DFT results

formula & symmetry & case & functional & substitutional energy [eV] \\
\hline
WMo2C3 & No. 187 & point defect Cr_W, 1 in 4 & r²SCAN & 0.95 \\